Calculated properties

[DFT (r2SCAN)] substitutional Cu on the Ti site at the Σ5 (310)/[001] STGB of rock-salt TiN, Ti substitutional site, 2.1 Å off the boundary plane, 1 solute/0.57 nm² (remark: not checked against measurements): impurity segregation energy with respect to a substitutional lattice site in bulk TiN (negative if bound) = -0.72 eV